Computed values

Calculations on Ni3Ir2Zn [P-1] with DFT-r2SCAN yield an abs(m_spin) on Ir (SOC) of 0.37 Bohr magnetons and a total spin magnetization with SOC of 2.38 μB per formula unit.
Calculations on Sc2InIO8 [Cmmm] with DFT-r2SCAN yield an energy offset between the first and second valence bands of 0.69 eV.
Calculations on TbNi2Sb2 [P4/nmm, no. 129] with DFT-r2SCAN (remark: 4f levels left out) yield a calculated bandgap of 0.00 eV.
With r2SCAN+U, we obtain for Ag2NiF5 [Pbam, no. 55] a net magnetic moment μ of 0.38 μB per atom.
Calculations on Y3HfRu4 [P4/mmm] with DFT-r2SCAN yield a width of the energy range where the principal components of Re ε differ in sign of 0.00 eV and a mean ε2 over 800–2500 nm (interband only, no Drude term) of 15.
Calculations on ZnH2Cl2 [P42/mmc, no. 131] with r2SCAN+rVV10 yield a formation energy relative to the convex hull of 6 meV atom⁻¹, a cohesive energy of 2.65 eV/atom and a ρ of 2.54 g/cm³.
With DFT-r2SCAN, we obtain for CsCl-type YbIn a shear modulus μ of 24.3 GPa, a Young's modulus of 62.1 GPa, a lateral contraction ratio ν of 0.28, a ρ of 8.91 g/cm³, a hydrostatic bulk modulus of 47.2 GPa and a universal anisotropy index (5G_V/G_R + K_V/K_R − 6) of 4.2.
With DFT-r2SCAN, we obtain for YCoNiSi2 [I-4m2, no. 119] a DOS at the Fermi level of 0.38 per eV per atom.
Calculations on Hf6Fe5Co [Immm, no. 71] with DFT-r2SCAN yield a calculated bandgap of 0.00 eV.
Calculations on Y3IrAg [Fmmm, no. 69] with DFT-r2SCAN yield a Drude plasma energy ħΩ_p of 2.50 eV, an rms band velocity at the Fermi level of 3.05 ×10⁵ m/s, a bulk resistivity × electron mean free path of 26.2 ×10⁻¹⁶ Ω m², a smallest principal plasma frequency of 2.27 eV, an ω_p,max of 2.66 eV and a ρλ along the most favorable axis of 23.8 ×10⁻¹⁶ Ω m².
Calculations on BaPdAuGa2 [P4/nmm, no. 129] with DFT-r2SCAN yield an elastic stiffness constant C11 of 103 GPa, an elastic stiffness constant C12 of 47.7 GPa, an elastic stiffness constant C13 of 67.0 GPa, an elastic stiffness constant C33 of 89.4 GPa, an elastic stiffness constant C44 of 24.8 GPa and an elastic stiffness constant C66 of 0.0 GPa.
With DFT-r2SCAN, we obtain for Y3CuGa3Si2 [P-62m, no. 189] a DOS at the Fermi level of 0.35 per eV per atom.